Calculated properties

cubic K₄Zn₃InF₁₂ in Im3̄m; r²SCAN; calculated energy gap 0.00 eV
monoclinic RbHgPdF₆ in C2; r2SCAN shifted to the HSE06 gap; zero-frequency electronic refractive index 1.57; electronic contribution to the dielectric constant 2.46; real part of the complex refractive index at 589 nm 1.60; optical anisotropy Δn in the long-wavelength limit 0.084; birefringence at 589 nm 0.094; ν_d 28
orthorhombic YNiGa₄ in Cmcm; r²SCAN; absorptive part of the interband relative permittivity at 0.5 eV 76; absorptive part of the interband relative permittivity at 0.75 eV 56; absorptive part of the interband relative permittivity at 1 eV 37; absorptive part of the interband relative permittivity at 1.25 eV 34; absorptive part of the interband relative permittivity at 1.5 eV 32; absorptive part of the interband relative permittivity at 2 eV 27
elpasolite Cs₂NaYbCl₆; r2SCAN+rVV10; size of the spin moment per ytterbium atom with spin-orbit interaction included 0.82 μB